DFT results

r²SCAN run on Ni substituting for Rh at the Σ5 (310)[001] symmetric tilt grain boundary in CsCl-type RhAl, most stable site, one solute atom per 0.84 nm² finished: shortest Ni-Al distance from the solute = 2.43 Å, shortest Ni-Rh distance from the solute = 2.53 Å, Bader charge of the Ni solute = -1.09 e, Hirshfeld magnetic moment of the Ni solute = 0.00 μB, Voronoi volume of the Ni solute = 13.7 Å³
r²SCAN run on Ni substituting for Al at the Σ3 (112)[1-10] symmetric tilt grain boundary in CsCl-type IrAl, most stable site, one solute atom per 0.88 nm² finished: shortest Ni-Al distance from the solute = 2.35 Å, shortest Ni-Ir distance from the solute = 2.58 Å, Bader charge of the Ni solute = -0.09 e, Hirshfeld magnetic moment of the Ni solute = 0.27 μB, Voronoi volume of the Ni solute = 13.9 Å³